Formula & Space group & Case & Theory & Remark & Result \\
\hline
amorphous ternary oxide containing indium and gallium in a mole ratio of 1 to 5 & - & O atom (neighbours Ga at 1.78 Å (which has 3 O), In at 2.09 Å (6 O), In at 2.19 Å (6 O); 3.19 Å from the defect) at an O vacancy holding one H (charge 0; as H on metal; the missing O was bonded to 1 In and 2 Ga; nearest metals In at 1.9 Å, Ga at 2.0 Å, Ga at 2.3 Å, Ga at 3.2 Å and Ga at 3.6 Å) & r2SCAN & a learned potential made the glass; this form is never the stable one in HSE06 & net s spin on the atom (in its PAW sphere) 0.002 electrons; net p spin on the atom (in its PAW sphere) 0.044 electrons \\
Al–ligand bond cleavage in adsorbed Al(CH3CH(CH2)CH3)3Cl yielding surface-bound Al(CH3CH(CH2)CH3)2Cl and CH3CH(CH2)CH3 fragments on Al-terminated RuAl(100) & - & - & r²SCAN+rVV10//rev-vdW-DF2 & this method puts whole depositions too far uphill & reaction energy (each species adsorbed separately) -0.44 eV \\
reaction HfCl2(OH)(g) → HfCl2(g) + OH(g) & - & - & CCSD(T)//ωB97X-D3(BJ) & not checked against measurements; spin-contaminated & bond dissociation energy at 0 K 5.65 eV \\
a-InGaZnO4 & - & Ga atom (with a share of the trapped electrons; neighbours O at 1.94, 2.00, 2.01 and 2.25 Å; nearest metal Ga at 3.10 Å; 1.8 Å from the defect) at an O vacancy (charge 0; the missing O was bonded to 1 In, 1 Ga and 1 Zn; nearest metals Ga at 1.8 Å, In at 2.1 Å, Zn at 2.4 Å, Ga at 2.8 Å and Ga at 3.2 Å) & r2SCAN & such values missed their lab check; a learned potential made the glass; it may ionize in a larger cell & quadrupole coupling C_Q of ⁷¹Ga -15.0 MHz; field-gradient asymmetry η 0.30 \\
Mo & Im-3m & (5 5 -2) surface, unreconstructed, vicinal to (110) & PBEsol & not checked against measurements & surface energy 3.37 J/m2 \\
a-SiO2 with an OH site density of 4.1 sites/nm² & - & reaction O-H* + Mo(C6H6)2 → O-Mo(C6H6)(C6H6·H)* at a full inhibitor layer of bis(dimethylamino)dimethylsilane (bound by SiMe2(NMe2)2 + H* → SiC4H12N* + C2H7N; 2.1 per nm²), 1.45 nm² cell & r²SCAN+rVV10 & one patch of a glass that a learned potential made; the slab has a lower form & reacting H-C distance at the transition state 1.41 Å; reacting Mo-O distance at the transition state 2.31 Å; reacting O-H distance at the transition state 1.25 Å; reacting Mo-C distance at the transition state 2.24 Å \\
amorphous indium gallium zinc oxide with an atomic ratio of In:Ga:Zn = 1:1:4 & - & H atom (neighbours Zn at 1.80 Å (which has 3 O), Zn at 1.87 Å (4 O); nearest O at 2.13 and 2.31 Å) with the most spin in its sphere at an O vacancy holding two H (charge +1; as two H on metals; the missing O was bonded to 2 In and 2 Zn; nearest metals Zn at 2.0 Å, In at 2.0 Å, Zn at 2.2 Å, In at 2.9 Å and Ga at 3.0 Å) & HSE06 on r²SCAN geometries & a learned potential made the glass; the structure isn't a minimum in HSE06; this form is never the stable one in HSE06 & isotropic ¹H hyperfine coupling 826 MHz; principal ¹H hyperfine value (smallest in size) 822 MHz; principal ¹H hyperfine value (middle in size) 827 MHz; principal ¹H hyperfine value (largest in size) 829 MHz \\
hydroxylated monoclinic ZrO2(-111) surface (4.5 bridging OH/nm²) & - & Si atom (in C3H7Cl2Si; bonded to C and 2 Cl, and to 2 O of the surface) of reacted Si(nPr)Cl3 (split into C3H7Cl2Si (on O and Zr) and Cl (on Zr)), coverage 0.75 per nm² & r²SCAN ΔSCF on r²SCAN+rVV10 geometries & its lab check passed, but had no case like this; other products may be lower & core-level Si 2p3/2 binding energy (from the vacuum level of the adsorbate-free surface, calibrated to one measured line) 107.27 eV \\
NiSi & Pnma & off-center Cl on Ni's site & RPBE & not checked against measurements; a host atom left its site as it relaxed & formation energy relative to that of Cl's most stable site (extreme Ni-rich limit, where a native defect costs no energy) 3.33 eV; formation energy relative to that of Cl's most stable site (extreme Si-rich limit, where a native defect costs no energy) 0.00 eV; formation energy relative to that of Cl's most stable site (chemical potentials midway between their two extremes) 1.46 eV \\
[Ni(SO4)2(H2O)4]²⁻ anion in water & - & octahedral, triplet, ligand bound by 2 sulfuryl O; ligand, in any protonation state: sulfate & B3LYP-D4/C-PCM with 12 explicit outer waters & a structure keeps a stray imaginary mode & mean bond length from Ni to the ligand's sulfuryl O 2.089 Å; mean bond length from Ni to water 2.103 Å; number of hydrogen bonds donated to the outer waters 3; number of hydrogen bonds accepted from the outer waters 11 \\
gas-phase electron-impact dissociative ionization e + CF3CF2CH3 → CH3CFCF3⁺ + F + 2e & - & parent molecule: 1,1,1,2,2-pentafluoropropane & CCSD(T)//ωB97X-D3(BJ) & - & thermochemical threshold energy at 0 K 13.68 eV \\
gaseous SnF4(NCMe)⁺ & - & doublet, rearranged, cation of: (acetonitrile)tetrafluorotin & ωB97X-D3(BJ) & - & zero-point energy 1.533 eV \\
amorphous indium gallium zinc oxide with an atomic ratio of In:Ga:Zn = 1:3:2 & - & Zn atom (bonded to 4 O; 3.87 Å from the defect) at an O vacancy (charge 0; the missing O was bonded to 2 Ga and 1 Zn; nearest metals Ga at 1.6 Å, Ga at 1.7 Å, Zn at 1.8 Å, Ga at 3.7 Å and Zn at 3.9 Å) & r2SCAN & not checked against measurements; a learned potential made the glass; with the core hole its sign may differ & initial-state Zn 1s binding-energy shift (relative to its element's mean in the defect-free film) -0.44 eV; initial-state Zn 1s binding-energy shift (relative to the same atom without the defect) 0.03 eV \\
a-SiO2 with OH:Si = 1:6 (Si36O75H6 cell) & - & one H2O molecule, at one cell's bottleneck, in a ring of 7 Si and 7 O atoms, centred 2.25 Å from the nearest atom of the undisturbed glass, closest contact H to O 1.62 Å & transition-state theory on r²SCAN+rVV10 & not checked against measurements; the glass is a bond-switching model; may hold only below about 10^1 Pa; a lower path may be missing; uncertain by an order of magnitude or more; a real film may be far more permeable & log10 of the permeability in mol/(m s Pa) (that cell's, dilute gas, 25 °C) -23.2 \\
MgO & Fm-3m & Ag migration by the interstitial mechanism, path: the lowest for long-range travel, charge +1 & PBEsol & not checked against measurements & migration barrier 0.09 eV \\
bulk Ru & P63/mmc & etch reaction Ru(s) + 3 HCOOH(g) → Ru(HCOO)3(g) + 1.5 H2(g) & rev-vdW-DF2//r²SCAN+rVV10 & only r2SCAN+rVV10 has a lab check's verdict & overall reaction energy per atom removed 2.62 eV \\